Si2H6S (space group Pbcn) | HSE06 | computed VBM–CBM gap 5.61 eV
barium americium iridium oxide Ba₂AmIrO₆ (space group Fm3̄m) | HSE06 | computed VBM–CBM gap 0.00 eV
barium chromium sulfide BaCr₅S₈ (space group C2/m) | HSE06 | computed VBM–CBM gap 0.00 eV
rubidium mercury chloride RbHg₃Cl₇ (space group C2/m) | HSE06 | computed VBM–CBM gap 3.47 eV